amorphous B–N (65 at.% B and 35 at.% N, 2.482 g/cm3) by r2SCAN (remark: a learned potential made the glass) -> low-frequency dielectric constant 9.00
amorphous zinc indium silicon oxide (In/(Zn+In+Si) = 0.17, Si/(Zn+In+Si) = 0.05) by r2SCAN (remark: a learned potential made the glass) -> low-frequency dielectric constant 12.1
amorphous Si4N5H (2.957 g/cm3) by r2SCAN+rVV10 (remark: a learned potential made the glass) -> modulus of elasticity 239 GPa, average nearest-neighbor bond length 1.767 Å, energy of formation -0.921 eV per atom, hydrostatic pressure P 0.49 GPa
amorphous ZrNbOx (Zr:Nb = 72:28) by r2SCAN (remark: a learned potential made the glass) -> low-frequency dielectric constant 24.6
amorphous Ge–Sb–Se–S (11.5 at.% Ge, 24 at.% Sb, 38.1 at.% Se and 26.4 at.% S) by r2SCAN+D3 (remark: a learned potential made the glass) -> ΔEf -0.208 eV per atom
amorphous Si68B22Mg10 oxynitride with 67% N by r2SCAN with HSE06's shift (remark: a learned potential made the glass) -> calculated optical gap E_opt from Tauc extrapolation 4.62 eV, index of refraction (n) for 633 nm light 1.859
amorphous SiNOH (atomic ratio Si:N:O:H = 30:20:10:40, 2.102 g/cm3) by r2SCAN+rVV10 (remark: a learned potential made the glass) -> modulus of elasticity 61.0 GPa, average nearest-neighbor bond length 1.725 Å, energy of formation -0.841 eV per atom, hydrostatic pressure P 3.0 GPa
amorphous BiPbTiOx (Bi:Pb:Ti = 38:37:25) by r2SCAN+rVV10 (remark: a learned potential made the glass) -> mass density 7.644 g/cm^3, modulus of elasticity 49.1 GPa, mean cationic coordination number ⟨CN⟩ 4.97, average nearest-neighbor bond length 2.234 Å, energy of formation -1.90 eV per atom
amorphous Zn78W17Si5 oxide by r2SCAN with HSE06's shift (remark: a learned potential made the glass) -> calculated optical gap E_opt from Tauc extrapolation 3.68 eV, index of refraction (n) for 633 nm light 1.972
amorphous Hf-Sc-O-N (cation ratio Hf:Sc = 52:48, N/(N+O) = 0.5) by r2SCAN with HSE06's shift (remark: a learned potential made the glass) -> calculated optical gap E_opt from Tauc extrapolation 3.28 eV, index of refraction (n) for 633 nm light 2.473
amorphous silicon aluminum oxide (Al/(Si+Al) = 0.2) by r2SCAN with HSE06's shift (remark: a learned potential made the glass) -> calculated optical gap E_opt from Tauc extrapolation 7.05 eV, index of refraction (n) for 633 nm light 1.480
amorphous Ge–Si–Se (29 at.% Ge, 15 at.% Si and 56 at.% Se) by r2SCAN+D3 (remark: a learned potential made the glass) -> ΔEf -0.234 eV per atom
amorphous Si66La34 oxynitride with 15% N by r2SCAN+rVV10 (remark: a learned potential made the glass) -> mass density 4.111 g/cm^3, modulus of elasticity 89.0 GPa, mean cationic coordination number ⟨CN⟩ 5.11, average nearest-neighbor bond length 2.082 Å, energy of formation -2.96 eV per atom
amorphous Ge–Te–Se (27 at.% Ge, 23 at.% Te and 50 at.% Se) by r2SCAN with HSE06's shift (remark: a learned potential made the glass; this method failed a lab check: Tauc gap, between like materials) -> calculated optical gap E_opt from Tauc extrapolation 1.17 eV
amorphous Si-B-La-O-N (cation ratio Si:B:La = 74:15:11, N/(N+O) = 0.08) by r2SCAN+rVV10 (remark: a learned potential made the glass) -> mass density 2.794 g/cm^3, modulus of elasticity 70.9 GPa, mean cationic coordination number ⟨CN⟩ 4.10, average nearest-neighbor bond length 1.754 Å, energy of formation -2.81 eV per atom
amorphous Ge–Si–Te–S (30 at.% Ge, 5 at.% Si, 20 at.% Te and 45 at.% S) by r2SCAN with HSE06's shift (remark: a learned potential made the glass) -> index of refraction (n) for 1550 nm light 2.791
amorphous C88B12 at 3.311 g/cm³ by r2SCAN+rVV10 (remark: a learned potential made the glass) -> modulus of elasticity 821 GPa, average coordination number 3.98, average nearest-neighbor bond length 1.543 Å, energy of formation 0.567 eV per atom, hydrostatic pressure P 23 GPa
amorphous TiLaHfOx (Ti:La:Hf = 37:36:27) by r2SCAN with HSE06's shift (remark: a learned potential made the glass) -> calculated optical gap E_opt from Tauc extrapolation 4.45 eV, index of refraction (n) for 633 nm light 2.148
amorphous Ge–As–Sb–Se (15 at.% Ge, 5 at.% As, 30 at.% Sb and 50 at.% Se) by r2SCAN (remark: a learned potential made the glass) -> low-frequency dielectric constant 19.0
amorphous Ge–Si–Se–S (25 at.% Ge, 8 at.% Si, 24 at.% Se and 43 at.% S) by r2SCAN (remark: a learned potential made the glass) -> low-frequency dielectric constant 6.43
amorphous Ge–As–Te–S (25 at.% Ge, 5 at.% As, 25 at.% Te and 45 at.% S) by r2SCAN with HSE06's shift (remark: a learned potential made the glass; this method failed a lab check: Tauc gap, between like materials) -> calculated optical gap E_opt from Tauc extrapolation 1.23 eV
amorphous SiYAlOx (Si:Y:Al = 38:37:25) by r2SCAN with HSE06's shift (remark: a learned potential made the glass) -> calculated optical gap E_opt from Tauc extrapolation 6.34 eV, index of refraction (n) for 633 nm light 1.728
amorphous Ga–Ge–Se (30 at.% Ga, 15 at.% Ge and 55 at.% Se) by r2SCAN (remark: a learned potential made the glass) -> low-frequency dielectric constant 12.8
amorphous Hf59Si29Y12 oxide by r2SCAN with HSE06's shift (remark: a learned potential made the glass) -> calculated optical gap E_opt from Tauc extrapolation 5.76 eV, index of refraction (n) for 633 nm light 1.905
amorphous ZnGeWOx (Zn:Ge:W = 53:30:17) by r2SCAN+rVV10 (remark: a learned potential made the glass) -> mass density 5.528 g/cm^3, modulus of elasticity 64.3 GPa, mean cationic coordination number ⟨CN⟩ 4.45, average nearest-neighbor bond length 1.892 Å, energy of formation -1.82 eV per atom
amorphous Ga–Ge–Si–S (15 at.% Ga, 25 at.% Ge, 5 at.% Si and 55 at.% S) by r2SCAN+D3 (remark: a learned potential made the glass) -> ΔEf -0.431 eV per atom
amorphous Al40.5Mg36Si23.5 oxide by a learned potential -> mass density 2.756 g/cm^3, total atom concentration 82.11 atoms/nm³, mean cationic coordination number 4.397
amorphous LaSiTaOx (La:Si:Ta = 50:43:7) by HSE06 (remark: a learned potential made the glass) -> calculated bandgap with tail states 5.54 eV
amorphous Ge–Sb–Se–S (12 at.% Ge, 19 at.% Sb, 64 at.% Se and 5 at.% S) by r2SCAN (remark: a learned potential made the glass) -> low-frequency dielectric constant 15.7
amorphous Ge34S66 by a learned potential -> mass density 2.555 g/cm^3, total atom concentration 33.56 atoms/nm³, average coordination number 2.681
amorphous ZnGeWGaOx (Zn:Ge:W:Ga = 39:28:20:13) by r2SCAN (remark: a learned potential made the glass) -> low-frequency dielectric constant 10.8
amorphous Ta50Bi30Pb20 oxide by r2SCAN with HSE06's shift (remark: a learned potential made the glass) -> calculated optical gap E_opt from Tauc extrapolation 3.71 eV, index of refraction (n) for 633 nm light 2.198